## spinel In₂O₄Zn (space group Fd-3m)
PBEsol+D3 results
calculated Eg: 1.3 eV

## CuF₆MnV (space group P4₂nm)
MS2 results
maximum local spin moment: 4.594 μB

## Ti2NbAlC2 (space group P3m1), at 9 GPa
PBE results
mean atomic volume: 12 Å^3/atom

## Pb₃SeTe₄Zn₂ (space group C2/m), under uniaxial strain of +0.8% in the [100] direction
r²SCAN results
distance from zinc to the furthest atom in its first coordination sphere: 2.712 Å
average lateral strain: -0.191 %

## ZnO (space group P63mc)
HSE06@PBE results
calculated Eg: 2.5 eV
expt.: ZnO (phase not stated): band gap 3.37 eV (intrinsic ZnO)

## CGe₇ (space group P3m1)
GFN1-xTB (tight binding) results
remark: without LO-TO splitting
highest optical phonon frequency at Γ: 510 cm-1

## ordered Hf₀.₅Zr₀.₅O₂ (space group P-4m2), -1% isotropic strain within the (001) plane
RPBE results
mean atomic volume: 12 Å^3/atom

## Pt₄SrZr (space group F-43m), -0.75% isotropic strain within the (110) plane
PBE results
average DOS within approximately ±0.2 eV of the Fermi level: 0.457 states/eV per atom

## BN₂Sb (space group P-6m2)
vdW-DF-cx results
formation enthalpy: 1.3 eV/atom

## FeLa₂S₆Ti (space group Fm-3m)
PBE results
remark: doubtful: it includes the strain energy of another functional's geometry
formation enthalpy: -1.3 eV/atom

## Ti2CdSi (space group Imma)
r²SCAN results
formation enthalpy: -0.3 eV/atom

## ordered Zn₀.₅Cd₀.₅In₂O₄ (space group F-43m)
r²SCAN+D3(BJ) results
calculated Eg: 1.5 eV

## Y2O2Se (space group I4/mmm)
MACE-MPA-0 (machine-learned potential) results
formation enthalpy: -3.1 eV/atom

## BPt₃Y (space group R-3m)
PBEsol results
Debye characteristic temperature from elastic data: 234.3 K

## C₅GeSi₆ (space group Cm), +2.4% isotropic strain within the (001) plane
PBE results
mean atomic volume: 12 Å^3/atom

## W4Se5Te3 (space group P3m1)
PET-MAD-S 1.6+D3(BJ) (machine-learned potential) results
mean atomic volume: 22 Å^3/atom

## ordered CsSnBr₁.₅I₁.₅ (space group Cmmm), under uniaxial strain of -1% in the [100] direction
SevenNet-l3i5+D3(BJ) (machine-learned potential) results
mean atomic volume: 42 Å^3/atom

## Pb3Se2Te (space group C2/m), -1% biaxial strain in the (001) plane
LDA results
mean atomic volume: 29 Å^3/atom

## AlO₄P (space group I-4)
GW (G0W0@PBE) results
calculated Eg: 9.1 eV
expt.: AlO4P (phase not stated): optical gap 8.1 eV

## ordered MgS₀.₅Se₀.₅ (space group P-4m2), under uniaxial strain of -0.8% in the [001] direction
PBEsol results
average lateral strain: 0.336 %

## Ta2NbMoP4 (space group P3m1)
TPSS results
average DOS within approximately ±0.2 eV of the Fermi level: 0.310 states/eV per atom

## Cl₅Re₂Se₄ (space group P1)
r²SCAN+rVV10 results
calculated Eg: 0.8 eV

## half-Heusler MgAuSn (space group F-43m)
PBEsol+SOC results
formation enthalpy: -0.5 eV/atom

## Cl₃K₂Na (space group P-3m1), +1.5% isotropic strain within the (0001) plane
PBEsol results
mean atomic volume: 28 Å^3/atom